DFT results

Compound  Symmetry  Case  Method  ⟨v<sub>F</sub>⟩ [×10⁵ m/s]
hexagonal Mg<sub>3</sub>Pt  P6<sub>3</sub>cm  at the r2SCAN equilibrium geometry  DFT-PBEsol  6.63